Simulation summary

crystal & system & method & remark & result \\
\hline
H-covered Si(111) with one adatom bound to each topmost Si & etch step (*Si)3Si• + HCl(g) → (*Si)3SiCl + H(g) (the dangling bond taking Cl from HCl), supercell cross-section 1.15 nm² & HSE06-D3(BJ)//r²SCAN+rVV10 with a ωB97M-V cluster correction & r2SCAN+rVV10 missed its lab check on barriers; semilocal DFT tends to lower or remove radicals' barriers & activation barrier relative to the adsorbed reactants 0.91 eV; ΔE‡ measured from the separated reactants 0.78 eV; reverse barrier height measured from the adsorbed product state 0.53 eV \\
α-cristobalite SiO2(101) with 4.9 single silanols per nm² & reaction O-HfCl3* + H2 → O-HfHCl2* + HCl (co-reactant's ligand exchange; following O-H* + HfCl4 → O-HfCl3* + HCl; the grafted Hf is bonded to one O and one OH of the surface), 1.63 nm² cell & RPBE//r²SCAN+rVV10 & r2SCAN+rVV10 missed its lab check on barriers & activation barrier relative to the adsorbed state 1.71 eV; apparent barrier referenced to separated reactants 1.72 eV; activation energy of the reverse reaction starting from the adsorbed products 0.17 eV; overall kinetic barrier for reaction and desorption (largest cumulative climb between any state and a later one) 1.72 eV \\
otherwise adsorbate-free Si$_{0.5}$Ge$_{0.5}$(001) 2×1 surface, epitaxially strained to Si (−2.0%) & reaction SiH2CH3* → SiH2* + CH3* (decomposition of an adsorbed fragment; the group's CH3 moves to a surface Si atom that is three or more bonds from its site, and its Si atom bonds to a surface Ge atom that is two bonds from its site) at the two atoms of one dimer (Si-SiH2CH3 and Si-H), periodic surface cell, 2.36 nm² & HSE06-D3(BJ)//r²SCAN+rVV10 & r2SCAN+rVV10 missed its lab check on barriers; a state with two lone dangling bonds may have a lower, spin-polarized form; one random arrangement of the alloy & ΔE‡ (from the start of the path) 1.31 eV; activation energy of the reverse reaction 1.39 eV \\